Crystal, Symmetry, Case, Functional, Result
CdK2Se4Si, I-42m, -, DFT-HSE06, theoretical smallest direct gap 2.413 eV; hole mass (harmonic mean over directions) 1.240 m_e
Ba4Ge3O12Sn, P1, -, DFT-HSE06, theoretical smallest direct gap 4.754 eV
Bi5InTa3, P6/mmm, -3% biaxial strain in the (10-10) plane, DFT-r2SCAN, lattice constant c 8.725 Å; density 11.19 g/cm³; mean distance to the nearest neighbour 3.007 Å; shortest distance from Bi to its first shell of neighbours 2.823 Å; longest distance from Bi to its first shell of neighbours 3.359 Å; strain normal to the (10-10) plane 1.787 %
HfLi4Na4O8Ti, P-1, -, HSE06+BSE, binding energy of the lowest direct exciton 1.411 eV; energy of the lowest bright exciton 3.466 eV; refractive index at 589 nm with excitons 1.974